Calculations on hexagonal manganese telluride with r²SCAN+rVV10 yield a sizes of spin moments (with spin-orbit coupling, Mn) of 4.35 μB. With r2SCAN meta-GGA, we obtain for NNi3Pd (Pm-3m) a permittivity at 633 nm (ε1) of -5.0 and a permittivity at 633 nm (ε2) of 11. Calculations on F12Mn3Rb4Sr (Im-3m) with r²SCAN+U yield a magnetic moment of 0.00 μB per atom. With r2SCAN meta-GGA, we obtain for Ga2LiNaO12Si4 (C2) an electron mass (at 2° from a) of 0.42 m_e, an electron mass (along b) of 0.45 m_e and an electron mass (at 2° from the normal to the ab plane) of 0.48 m_e. Calculations on Mg5CrSe6 (C2/m) with r2SCAN meta-GGA yield an electrons per atom (filled shells, Cr 3d) of 4.7, a band centre from the valence band top (filled shells, Cr 3d) of -2.14 eV, an electrons per atom (filled shells, Se 4p) of 5.3 and a band centre from the valence band top (filled shells, Se 4p) of -3.70 eV. With r²SCAN+rVV10, we obtain for AgCs2NbS4 (Fddd) an electrons per atom (filled shells, Cs 5p) of 6.0, a band centre from the valence band top (filled shells, Cs 5p) of -7.69 eV, an electrons per atom (filled shells, Ag 4d) of 9.8, a band centre from the valence band top (filled shells, Ag 4d) of -3.39 eV, an electrons per atom (filled shells, Nb 4d) of 4.0 and an electrons per atom (filled shells, S 3p) of 4.8. With r2SCAN meta-GGA, we obtain for Ag3RuY4 (P4/mmm) a resistivity times mean free path along worst axis of 13.7 ×10⁻¹⁶ Ω m². Calculations on AlAuPdZr (P63mc) with r2SCAN meta-GGA yield a states at Fermi level with spin-orbit coupling of 0.62 per eV per atom. Calculations on CdCsF6Sc (Imma) with r²SCAN shifted to the HSE06 gap yield a refractive index at long wavelengths of 1.47, an electronic permittivity of 2.16, a refractive index at 589 nm of 1.48, a birefringence at long wavelengths of 0.013, a birefringence at 589 nm of 0.014 and a Abbe number of 74. With r2SCAN meta-GGA, we obtain for BaSc2F8 (C2) a bulk over shear modulus of 1.98, a longitudinal sound speed of 4.57 km/s, a transverse sound speed of 2.51 km/s, a mean sound speed of 2.80 km/s, a Debye temperature of 339 K and a minimum lattice thermal conductivity of 0.88 W/(m K). Calculations on Cu3MgO14V4 (P1) with r2SCAN meta-GGA yield a theoretical least direct gap of 1.42 eV. Calculations on Hf3Mg2Zr2 (Cmmm) with r2SCAN meta-GGA yield a reflectance (450 nm) of 57 %, a reflectance (550 nm) of 61 %, a reflectance (633 nm) of 64 % and a reflectance (650 nm) of 64 %. Calculations on FeIr2Pt (C2/m) with r2SCAN meta-GGA yield a theoretical band gap of 0.00 eV. With r²SCAN+U, we obtain for Li3FeSiO5 (Pna21) an electrons per atom (filled shells, Fe 3d) of 5.7, a band centre from the valence band top (filled shells, Fe 3d) of -4.99 eV, an electrons per atom (filled shells, Si 3p) of 0.9, a band centre from the valence band top (filled shells, Si 3p) of -3.50 eV, an electrons per atom (filled shells, O 2p) of 5.2 and a band centre from the valence band top (filled shells, O 2p) of -2.12 eV. Calculations on LiPbYb (P-6m2) with r2SCAN meta-GGA yield a mean Bader charge (Li) of 0.84 e, a mean Bader charge (Yb) of 1.28 e and a mean Bader charge (Pb) of -2.12 e. Calculations on GeIrS (P21/c) with r2SCAN meta-GGA yield a hole mass (at 3° from the normal to the bc plane) of 0.24 m_e, a hole mass (along b) of 0.73 m_e and a hole mass (at 3° from c) of 0.94 m_e.